compound	method	remark	200 °C forward rate constant per site at unit coverages, log10(k/s⁻¹)	300 °C forward rate constant per site at unit coverages, log10(k/s⁻¹)	400 °C forward rate constant per site at unit coverages, log10(k/s⁻¹)
reaction Pt(MeCp)* + O* → Pt(cyclo[C(CH2)CHCHCHCH])* + OH* on Pt(111)	harmonic transition-state theory on RPBE//rev-vdW-DF2	the barrier may be too low, as DFT didn't follow the whole path	1.1	3.0	4.4